Computed values

According to DFT-HSE06, monoclinic CsBe$_{2}$I$_{5}$ (C2) has a lattice parameter a of 12.12 angstrom, a lattice parameter b of 6.300 angstrom and a length of lattice vector c of 8.469 angstrom.
At the r²SCAN+D3(BJ) level, the neutral point defect V$_{Ca}$ (site 1 of 2) in rhombohedral ordered CaSn$_{0.75}$Ge$_{0.25}$N$_{2}$ (R$\bar{3}$m) (32-atom supercell, elemental reference states) (remark: doubtful: it includes the strain energy of another functional's geometry) shows a ΔE$_{f}$ of 6.0 eV.
According to DFT-r2SCAN, orthorhombic MnNi$_{5}$ (Cmmm) has a heat of formation of -0.1 eV/atom.
At the r²SCAN+D3(BJ) level, Bi substituting for Y (12-fold site) in YSi3 (I4/mmm) (1 in 8) shows a DOS within ~0.4 eV of E$_{F}$ of 0.355 states/eV per atom.